DFT results

Task: estimate the DFT-PBEsol result for chalcopyrite ZnSiAs$_{2}$ (I$\bar{4}$2d).
Answer: median energy of the optical transitions 3.701 eV

Task: estimate the DFT-HSE06 result for Cu2AlInS4 (C2).
Answer: median energy of the optical transitions 7.047 eV

Q: What does DFT-HSE06 give for CdCu$_{2}$GeSe$_{3}$S (Cm)?
A: The median energy of the optical transitions is 4.902 eV.

Task: estimate the DFT-HSE06 result for KAu2PSe4 (I222).
Answer: median energy of the optical transitions 5.560 eV

Task: estimate the DFT-r2SCAN result for ordered Hf$_{0.25}$Zr$_{0.75}$O$_{2}$ (I$\bar{4}$2m).
Answer: median energy of the optical transitions 8.852 eV

Task: estimate the DFT-r2SCAN result for VScLaAsO$_{8}$ (I$\bar{4}$m2).
Answer: median energy of the optical transitions 7.890 eV and energy of mixing from Sc2VAsO8 and La2VAsO8 in the I-4m2 structure 45.59 meV/atom

Task: estimate the DFT-r2SCAN result for SnCa$_{4}$Te$_{5}$ (I4/mmm).
Answer: median energy of the optical transitions 3.934 eV

Task: estimate the r²SCAN+D3(BJ) result for InGaTe3 (Cmc21).
Answer: median energy of the optical transitions 3.586 eV